Simulation summary

monoclinic HfO2 in P21/c, Ag on Hf's site, net spin 0 μB at charge +1 and 1 μB at charge 0 by DD-r2SCAN + one-dimensional multiphonon theory with HSE06 coupling (remark: one charge is never the lowest (negative U); the carrier changes its orbital on the way; one vibration describes it poorly; the host also self-traps holes; from an extrapolated curve; such values missed their lab check badly, and real capture can be far faster) → σ_p (direct multiphonon, 300 K, q = 0) 8.9e-22 cm²